Simulation summary

Compound & Space group & Functional & Theoretical VBM–CBM gap [eV] \\
\hline
O7 Ti1 V2 & P2₁/m, #11 & r²SCAN+rVV10 & 2.41 \\
Ba1 La2 O8 Th2 & R3̄m, #166 & HSE & 4.57 \\